r²SCAN ΔSCF on r²SCAN+rVV10 geometries gives a surface Si atom (bonded to Si and 2 Ge, and to C of the adsorbate; 1.5 Å below the adsorbate-free surface's top heavy atom) beside reacted AlEt3 (split into C4H11AlO (with OH from the slab, with no bond to the surface) and C2H5 (on Si)) on OH/H-terminated Si₀.₅Ge₀.₅(100) (OH on Si and H on Ge of each dimer, alternating sides along the row) (at a coverage of 0.82/nm²) (remark: its lab check passed, but had no case like this; one random arrangement of the alloy; other products may be lower) a Si 2p3/2 binding energy (referenced to the vacuum level of the adsorbate-free surface, calibrated to one measured line) of 103.89 eV, a Si 2p3/2 binding energy shift relative to the substrate peak of 0.26 eV, an initial-state contribution to the Si 2p3/2 core-level shift relative to the substrate peak of 0.08 eV and a ΔBE_final(Si 2p3/2) vs. substrate peak of 0.18 eV.

HSE06 ΔSCF on r²SCAN+rVV10 geometries predicts that a C atom (in C2H6Al; bonded to 3 H and Al; C-Al 1.95 Å) of the adsorbed product of the step AlMe3 → AlMe2* + Me* on bare InP(110) (coverage 0.68 per nm²) (remark: not checked against measurements; the product may have lower forms) has a C 1s photoelectron binding-energy shift ΔE_b, taking C bonded to 3 H and Al in gaseous (CH3)3Al as zero of -1.21 eV.